DFT results

tetragonal Ru$_{4}$FeIr$_{4}$ (I4/mmm, no. 139), (1 0 0) surface plane, 8.0 Å slab / GGA-PBEsol / work function φ: 4.7 eV
hexagonal AuCoS$_{2}$ (P6$_{3}$/mmc, no. 194), iridium replacing cobalt ($\mathrm{Ir_{Co}}$), substituted fraction x = 1/8 / GGA-PBEsol / ΔE$_{sub}$: 0.5 eV
rhombohedral NiIn$_{2}$GeO$_{6}$ (R3, no. 146), neutral germanium-on-nickel antisite defect ($\mathrm{Ge_{Ni}}$), supercell size: 40 atoms / r2SCAN+rVV10 / total magnetic moment per cell: 6 μB / largest single-site spin moment (m$_{max}$): 1.676 μB
L10 NiFe (P4/mmm), Pb substituting for Fe, 1 in 16 / GGA-PBEsol / ΔE$_{sub}$: 1.6 eV
H3GaNF3 (C2), As substituting for N, 1 in 6 / HSE / computed max. energy gap near E$_{F}$: 5.815 eV / computed E$_{LUMO}$ − E$_{HOMO}$: 5.815 eV
monoclinic TiNiSnS$_{3}$ (P2$_{1}$/m, no. 11) / rVV10 (remark: without LO-TO splitting) / highest-frequency Γ mode without LO–TO splitting: 346 1/cm
tetragonal Pt$_{5}$Ag (P4/mmm, no. 123) / r²SCAN / electronic DOS in a window of about ±0.2 eV centered on the Fermi energy: 1.340 states/eV per atom
Co2Ag2Cu (C2/m), (001) surface, 16.6 Å film / PET-OMat-S (machine-learned potential) / specific surface energy: 1.2 J/m^2
tetragonal Hf$_{3}$Si (I$\bar{4}$, no. 82) / GGA-PBEsol / electronic DOS in a window of about ±0.4 eV centered on the Fermi energy: 0.869 states/eV per atom
Sc4NS (C2/m), Cl substituting for N, 1 in 6 / GGA-PBEsol / ΔE$_{sub}$: 1.5 eV
rhombohedral MgIr$_{2}$Zn$_{6}$ (R$\bar{3}$m, no. 166), (11$\bar{2}$0) surface plane, 14.6 Å slab / HSE12s (remark: doubtful: it includes the strain energy of another functional's geometry) / specific surface energy: 1.0 J/m^2
Ti4Ta4W3 (C2/m), (100) surface, 14.4 Å film / HSE / computed bandgap energy: 0.0 eV
Hf2TaS3Te3 (Cm) / rVV10 / electronic DOS in a window of about ±0.2 eV centered on the Fermi energy: 0.435 states/eV per atom / modulus of rigidity (Hill average): 19.41 GPa / Young's modulus E in the Hill approximation: 48.26 GPa / Poisson's ratio ν$_{H}$ in the Hill approximation: 0.243
tetragonal GaMoO$_{4}$F (P4/nmm, no. 129), (1 0 0) surface plane, 6.8 Å slab / r²SCAN (remark: doubtful: it includes the strain energy of another functional's geometry) / specific surface energy: 0.4 J/m^2
tetragonal AgCu$_{2}$SbTe$_{4}$ (I$\bar{4}$2m, no. 121), arsenic replacing tellurium ($\mathrm{As_{Te}}$), substituted fraction x = 1/20 / optB88-vdW (remark: doubtful: it includes the strain energy of another functional's geometry) / ΔE$_{sub}$: 0.4 eV
rhombohedral La$_{5}$Y$_{3}$Sb$_{8}$ (R$\bar{3}$m, no. 166) / r²SCAN / lattice parameter along the a axis: 9.101 angstrom / unit-cell parameter c: 22.27 angstrom